DFT results

a parallel-plate capacitor of wurtzite-type ZnO(0001) with both Ta(110) plates grounded (8 cation planes, bcc Ta electrodes strained to the film, single domain) was studied in r²SCAN+rVV10 (remark: not checked against measurements), where its minimum principal strain of the electrode matched to the film (tensile positive) equals -2.0 % and its max. principal electrode strain for lattice matching to the film (tensile > 0) equals 0.0 %.